DFT results

At the r²SCAN level, the (112) facet of Co2SrGeN in Cmcm shows a surface energy of 1.03 J m⁻².

At the r²SCAN level, the (112) surface of LaPdCuGa2 in P4/nmm shows a workfunction of 3.73 eV.

At the r²SCAN level, the (112) surface of Mg2TeSe in P-4m2 shows a surface energy of 0.42 J m⁻².

At the r²SCAN level, the (110) facet of MnCrZr in Pm shows a surface energy of 2.02 J m⁻².